monoclinic zirconium dioxide, Zr_{i}, charge +1, spin 1/2, about C1 symmetry, nucleus: O with 4 Zr at 2.14 to 2.24 Å, 2.16 Å from the atom with the most spin by HSE06 -> oxygen-17 hyperfine interaction tensor eigenvalue closest to zero 3.87 MHz, ¹⁷O principal hyperfine coupling constant (middle by magnitude) -5.53 MHz, ¹⁷O principal hyperfine coupling constant (largest in magnitude) 8.11 MHz, core-polarisation term of the isotropic ¹⁷O HFCC 0.53 MHz